First-principles data

## bilayer of GaSe-type Ga2SSe (S-Ga-Ga-Se from the bottom) on PtSe2 sliding from AbC AbbA to AbC BccB stacking, atomic planes listed from the bottom, A/B/C for anions, layers strained to share one in-plane unit cell
LDA results
remark: not checked against measurements; the LDA lacks long-range dispersion
interlayer binding energy (in AbC AbbA stacking): 10.71 meV/Å²

## AbA–CaC–BcB–CaC–AbA–BcB-stacked 6-layer WSe<sub>2</sub>, stacking written from the bottom layer up, anion sites capitalized
rev-vdW-DF2 results
remark: not checked against measurements; sensitive to the choice of valence shells
E<sub>b</sub> per interface: 22.49 meV/Å^2

## antiparallel BL SnS<sub>2</sub> in the AbC AcB → AbC BaC sliding transition, biaxial strain ε = +2%, site order: bottom to top, uppercase = anion
rev-vdW-DF2 results
remark: not checked against measurements; this method probably binds layers somewhat too strongly
binding energy between the layers: 16.96 meV/Å^2
sliding energy barrier: 22.35 meV per unit cell
barrier height per unit area along the sliding path: 1.835 meV/Å^2

## an antiparallel bilayer of MgCl2 on PtS2 sliding from AbC AcB to AbC BaC stacking, sites lettered from the bottom, anions in capitals, strained to a common lattice
rev-vdW-DF2 results
remark: not checked against measurements; this method probably binds layers somewhat too strongly
interlayer binding energy in AbC AcB stacking: 14.48 meV/Å^2
energy barrier for layer sliding, leaving AbC AcB stacking: 12.78 meV per unit cell
E<sub>b</sub> per area for sliding from AbC AcB stacking order: 1.155 meV/Å^2
energy barrier for layer sliding, leaving AbC BaC stacking: 11.08 meV per unit cell